1. HF on α-quartz SiO₂(0001) with a surface F density of 9.7 nm⁻², coverage 0.70 per nm², intact: RPA@PBEsol//r2SCAN+rVV10 (remark: not checked against measurements) adsorption energy (negative if bound) -0.19 eV
2. Al(NMe2)3 adsorbed on bare RuAl(110), coverage 1.00 per nm², intact: r2SCAN+rVV10 (remark: this method missed its lab check; counts from the monomer, though the vapour can be largely dimers) adsorption energy (negative if bound) -3.29 eV
3. NH₃* on NH-precovered Ir(111), 5.8 NH nm⁻², 1.03 nm² cell: optB88-vdW//rev-vdW-DF2 (remark: the same calculation in rev-vdW-DF2 missed its lab check on clean surfaces) adsorption energy (negative if bound) -0.62 eV, change in adsorption energy from the clean surface (positive if weaker) 0.66 eV
4. atomic N adsorbed on bare θ-TaN(0001), ending in Ta, coverage 1.12 per nm²: RPBE (remark: the same calculation in r2SCAN+rVV10 missed its lab check; the surface is metastable, as it has a lower form) adsorption energy (negative if bound) -7.42 eV, adsorption energy (against half a free N2 molecule) -2.35 eV
5. amorphous HfO₂ with 6.7 F per nm², with adsorbed CH₄, coverage 0.84 per nm², intact: RPBE-D3//r2SCAN+rVV10 (remark: not checked against measurements; one small patch, and a learned potential made the glass; the surface is metastable, as it has a lower form) adsorption energy (negative if bound) -0.27 eV
6. H₂S on AlN(101̄0) with each top-layer Al capped by one F and each top-layer N by one H, coverage 1.08 per nm², intact: RPBE-D3//r2SCAN+rVV10 (remark: not checked against measurements) adsorption energy (negative if bound) -0.44 eV
7. H₂S at the OH-terminated Si(111) surface, one OH per topmost Si, coverage 0.87 per nm², intact: HSE06-D3//r2SCAN+rVV10 (remark: not checked against measurements; an idealized termination) adsorption energy (negative if bound) -0.48 eV
8. C₂H₂ on a (2×2)-O overlayer at hcp hollows on Ru(0001), θ_O = 1/4 ML, coverage 0.99 per nm², intact: r2SCAN+rVV10 (remark: not checked against measurements) adsorption energy (negative if bound) -2.81 eV
9. ZrCp(NMe2)3 adsorbed on bare α-Al2O3(0001), coverage 0.73 per nm², intact: r2SCAN+rVV10 (remark: not checked against measurements; partly dissociated, with a bond stretched by over 18%; at best metastable, as a reacted form is lower in r2SCAN+rVV10) adsorption energy (negative if bound) -4.26 eV
10. RuCp2 adsorbed on bare GaN(10-10), coverage 1.01 per nm², intact: ωB97M-V//r2SCAN+rVV10 (remark: not checked against measurements; partly dissociated, with a bond stretched by over 18%) adsorption energy (negative if bound) -1.63 eV
11. CO₂ adsorbed on the clean Pt(111) surface, coverage 0.94 per nm², intact: rev-vdW-DF2 (remark: the same calculation in r2SCAN+rVV10 missed its lab check) adsorption energy (negative if bound) -0.17 eV
12. Ta(NMe2)5 adsorbed on Ge(100)-(2×1), with one Cl on each dimer atom, coverage 0.78 per nm², intact: r2SCAN+rVV10 (remark: not checked against measurements; the gap nearly closes, so it's sensitive to the cell and method) adsorption energy (negative if bound) -0.75 eV
13. SiH3(NMe2) adsorbed on a free monolayer of h-BN, coverage 0.74 per nm², intact: rev-vdW-DF2//r2SCAN+rVV10 (remark: not checked against measurements) adsorption energy (negative if bound) -0.42 eV
14. NF3 adsorbed on amorphous Si3N4 with 4.3 NH2 and 4.3 NH per nm², coverage 0.86 per nm², intact: RPBE-D3//r2SCAN+rVV10 (remark: not checked against measurements; one small patch, and a learned potential made the glass; the surface is metastable, as it has a lower form; at best metastable, as a reacted form is lower in r2SCAN+rVV10) adsorption energy (negative if bound) -0.15 eV
15. SiH₄ on clean anatase TiO₂(101), coverage 0.86 per nm², intact: rev-vdW-DF2//r2SCAN+rVV10 (remark: not checked against measurements) adsorption energy (negative if bound) -0.28 eV
16. SiHMe3 adsorbed on bare NiAl(110), coverage 1.08 per nm², intact: vdW-DF2 (remark: the same calculation in r2SCAN+rVV10 missed its lab check) adsorption energy (negative if bound) -0.28 eV
17. SiMe3(NHSiMe3) adsorbed on bare MgO(100), coverage 0.71 per nm², intact: rev-vdW-DF2//r2SCAN+rVV10 (remark: not checked against measurements) adsorption energy (negative if bound) -0.55 eV
18. MoF₅ on B/Mo(110) at an B precoverage of 23.2 atoms/nm², 1.12 nm² cell: rev-vdW-DF2 (remark: this method missed its lab check on clean surfaces; a ligand has nearly left the adsorbed molecule) adsorption energy (negative if bound) -2.19 eV
19. Al(iPr-amd)(CH3)2 adsorbed on Al-terminated θ-CuAl2(001), iPr-amd: N,N'-diisopropylacetamidinate: rev-vdW-DF2 (remark: this method missed its lab check) adsorption energy (negative if bound) -0.99 eV, formation energy (against Al(s), CH4(g), NH3(g) and H2(g)) 5.68 eV
20. acetylacetone (enol) adsorbed on bare Cu(100), coverage 0.99 per nm², intact: vdW-DF2 (remark: the same calculation in r2SCAN+rVV10 missed its lab check) adsorption energy (negative if bound) -0.54 eV
21. H₂O + clean bixbyite Y₂O₃(111) system, coverage 0.52 per nm², intact: rev-vdW-DF2//r2SCAN+rVV10 (remark: at best metastable, as a reacted form is lower in r2SCAN+rVV10) adsorption energy (negative if bound) -0.93 eV
22. RuCp2 adsorbed on a free monolayer of MoS2, coverage 0.72 per nm², intact: ωB97M-V//r2SCAN+rVV10 (remark: not checked against measurements) adsorption energy (negative if bound) -0.57 eV
23. Mo(CO)₆ on the bare surface of amorphous InGaZnO₄, coverage 0.86 per nm², intact: HSE06-D3//r2SCAN+rVV10 (remark: not checked against measurements; one small patch, and a learned potential made the glass) adsorption energy (negative if bound) -1.10 eV
24. PH₃ adsorbed on the clean W(110) surface, coverage 0.88 per nm², intact: vdW-DF2 (remark: the same calculation in r2SCAN+rVV10 missed its lab check; at best metastable, as a reacted form is lower in r2SCAN+rVV10) adsorption energy (negative if bound) -0.94 eV
25. adsorbed HfF₄ on clean Cu₂O(111), coverage 0.81 per nm², intact: HSE06-D3//r2SCAN+rVV10 (remark: not checked against measurements; distant slab atoms move, so it may depend on the cell's size; the surface is metastable, as it has a lower form) adsorption energy (negative if bound) -2.45 eV
26. adsorbed Mo(CO)₆ on Si-terminated Mo₃Si(110): RPBE//rev-vdW-DF2 (remark: the same calculation in rev-vdW-DF2 missed its lab check) adsorption energy (negative if bound) 0.34 eV, formation energy (against Mo(s), CH4(g), H2O(g) and H2(g)) 12.10 eV
27. HCN adsorbed on Al/Rh-terminated RhAl(110): RPBE//rev-vdW-DF2 (remark: the same calculation in rev-vdW-DF2 missed its lab check) adsorption energy (negative if bound) -0.55 eV, formation energy (against CH4(g), NH3(g) and H2(g)) 2.65 eV
28. AlH₃(N(CH₃)₃) on the (0001) surface of cobalt: rev-vdW-DF2 (remark: this method missed its lab check) adsorption energy (negative if bound) -2.90 eV, formation energy (against Al(s), CH4(g), NH3(g) and H2(g)) -0.30 eV
29. atomic Cl adsorbed on fluorinated hexagonal La2O3(0001), with 15.0 F per nm², coverage 0.83 per nm²: HSE06-D3//r2SCAN+rVV10 (remark: not checked against measurements; one of several forms of this termination; the surface is metastable, as it has a lower form) adsorption energy (negative if bound) -1.23 eV, adsorption energy (against half a free Cl2 molecule) 0.09 eV